Calculated properties

## α-cristobalite SiO2(101) with 4.9 single silanols per nm², reaction Ga-O-H* + Ti(OMe)4 → Ga-O-Ti(OMe)3* + MeOH (next cycle's ligand exchange; following O-H* + GaMe3 → O-GaMe2* + CH4 and then O-GaMe2* + H2O → O-GaMe(OH)* + CH4 and then O-GaMe(OH)* + H2O → O-Ga(OH)2* + CH4; the grafted Ga is bonded to one O and one OH of the surface), 1.63 nm² cell
r2SCAN+rVV10 results
remark: this method missed its lab check on barriers; other bonds change too; the reference surface relaxed to a lower form; the starting fragment isn't quite the equation's
energy barrier relative to the adsorbed reactants: 0.44 eV
overall Ea (max. rise from any state to a later state, incl. desorption): 1.55 eV

## Si(110) whose top-layer Si atoms each carry one F, etch step (*Si)SiF3 + Cl(g) → *Si• + SiClF3(g) (Cl• breaking the last Si-Si back bond; once the site has reacted with 2 F2), cell area 1.25 nm²
rev-vdW-DF2//r2SCAN+rVV10 results
remark: r2SCAN+rVV10 missed its lab check on barriers; a barrierless path may exist; semilocal DFT tends to lower or remove radicals' barriers
activation barrier relative to the adsorbed state: 0.13 eV
energy barrier of the back reaction from the adsorbed products: 3.58 eV
overall activation barrier including product desorption (maximum energy increase from any state to a subsequent one): 0.22 eV

## HfF4(100), ligand transfer F* + Ti(NMe2)4 → NMe2* + TiF(NMe2)3, which hands NMe2 to a top Hf atom (originally bonded to 6 F), 1.52 nm² cell
RPBE//r2SCAN+rVV10 results
remark: r2SCAN+rVV10 missed its lab check on barriers; a higher saddle may lie on the way; a lower path may exist
activation barrier relative to the adsorbed state: 0.07 eV
relative energy of the transition state, with the separated reactants as zero: 0.56 eV
energy barrier of the back reaction from the adsorbed products: 0.20 eV

## β-Si3N4(0001) surface with 6.0 NH2 groups and 6.0 NH groups per nm², etch step (*N)2(*NH)SiCl + H2O(g) → (*N)2(*NH)Si(OH) + HCl(g) (H2O replacing Cl), in-plane cell area of 1.50 nm²
HSE06-D3(BJ)//r2SCAN+rVV10 results
remark: r2SCAN+rVV10 missed its lab check on barriers; the saddle may be that of another motion
activation barrier relative to the adsorbed reactants: 1.73 eV
transition-state energy minus the sum of the isolated reactant energies: 1.32 eV
energy barrier for the back reaction from the adsorbed product complex: 1.48 eV

## slab of Ge(110) whose top-layer atoms are each capped with one F, etch step (*Ge)GeF3 + *Ge-F → *Ge + *Ge + GeF4(g) (GeF4 leaving, with a neighbour's F; once the site has reacted with 2 F2), in-plane cell area of 1.36 nm²
HSE06-D3(BJ)//r2SCAN+rVV10 results
remark: r2SCAN+rVV10 missed its lab check on barriers
Ea: 1.09 eV

## clean GaN(10-10) surface, reaction NH3(g) → NH2* + H* (dissociative adsorption; NH2 goes to the Ga atom and H to the N atom) at two top atoms that face each other across a trough (bare Ga and bare N), surface supercell of 1.32 nm²
RPBE//r2SCAN+rVV10 results
remark: r2SCAN+rVV10 missed its lab check on barriers
activation barrier relative to the adsorbed state: 0.20 eV
ΔE‡ measured from the infinitely separated reactants: -0.84 eV
reverse barrier: 0.25 eV

## clean GaAs(110), reaction H2S(g) → SH* + H* (dissociative adsorption; SH goes to the Ga atom and H to the As atom) at two top atoms that face each other across a trough (bare Ga and bare As), 1.35 nm² cell
ωB97M-V//r2SCAN+rVV10 results
remark: r2SCAN+rVV10 missed its lab check on barriers
activation barrier relative to the adsorbed state: 0.52 eV
ΔE‡ measured from the infinitely separated reactants: -0.23 eV
reverse barrier: 0.39 eV

## (100) surface of Si0.5Ge0.5 in the 2×1 reconstruction with one H at each end of every dimer, etch step (*Ge)2(*SiH)Ge• + CH2F2(g) → (*Ge)2(*SiH)GeF + CH2F(g) (the dangling bond taking F from CH2F2), in-plane cell area of 1.22 nm²
HSE06-D3(BJ)//r2SCAN+rVV10 results
remark: this method missed its lab check on barriers; one random arrangement of the alloy; semilocal DFT tends to lower or remove radicals' barriers
activation barrier relative to the adsorbed reactants: 1.46 eV
transition-state energy minus the sum of the isolated reactant energies: 1.28 eV
energy barrier for the back reaction from the adsorbed product complex: 1.05 eV
overall Ea (max. rise from any state to a later one, incl. desorption): 1.46 eV

## amorphous-phase HfO2, θ(F) = 6.7 nm⁻², ligand transfer F* + BBr3 → Br* + BFBr2, which hands Br to a top Hf atom (originally bonded to 5 F and 1 O), cell area 1.19 nm²
HSE06-D3(BJ)//r2SCAN+rVV10 results
remark: r2SCAN+rVV10 missed its lab check on barriers; no saddle was found; one patch of a glass that a learned potential made; the surface is metastable, as it has a lower form
activation barrier relative to the adsorbed state: 1.01 eV

## amorphous Hf2Si2O5N2, reaction Hf-O + NH3 → Hf-NH2 + H-O of one molecule with one Hf-O bond, at one 2.03 Å bond picked as typical, with the attacked Hf bonded to 5 O and 1 N, and the leaving O to 1 Si and 2 Hf at angles of 84° and 131° to the bond
r2SCAN+rVV10 results
remark: barely checked against measurements; a learned potential made the glass; other bonds change too; probably about 0.2 eV too low, to judge by coupled cluster on molecules; the search is unsure in glasses with a metal; includes the molecule's move from another atom, where it may react more easily; the attacked bond doesn't fully break
activation energy relative to the molecule's lowest-energy state next to the bond: 1.70 eV

## Al2O3 (amorphous, clean surface), etch step NF3(g) → 2 F (each on 1 Al) + NF (on 2 Al and 2 O), with the surface's Al-O formed, and Al-O parted (NF3 breaking its N-F bond), in-plane cell area of 1.11 nm²
RPBE//r2SCAN+rVV10 results
remark: not checked against measurements; one patch of a glass that a learned potential made
activation barrier relative to the adsorbed reactants: 0.00 eV
transition-state energy minus the sum of the isolated reactant energies: 0.02 eV
reverse barrier: 3.27 eV

## hydroxylated monoclinic ZrO2(-111) with 2.3 terminal OH, 2.3 bridging OH and 2.3 H2O per nm², reaction O-H* + Zr(NMe2)4 → O-Zr(NMe2)3* + HNMe2 (first ligand exchange), surface supercell of 1.33 nm²
rev-vdW-DF2//r2SCAN+rVV10 results
remark: r2SCAN+rVV10 missed its lab check on barriers; a barrierless path may exist; a lower path may exist; other bonds change too
activation barrier relative to the adsorbed state: 0.01 eV
ΔE‡ measured from the infinitely separated reactants: -1.16 eV
reverse barrier height with respect to the products in their adsorbed state: 0.23 eV

## clean GaP(110) surface, reaction Bi(CH3)3(g) → Bi(CH3)2* + CH3* (dissociative adsorption; Bi(CH3)2 goes to the P atom and CH3 to the Ga atom) at two bonded surface atoms (bare Ga and bare P), simulation cell of area 1.25 nm²
RPBE//r2SCAN+rVV10 results
remark: r2SCAN+rVV10 missed its lab check on barriers
energy barrier relative to the adsorbed reactants: 1.10 eV
energy of the activated complex with the isolated reactants taken as zero: 1.09 eV
reverse barrier: 1.42 eV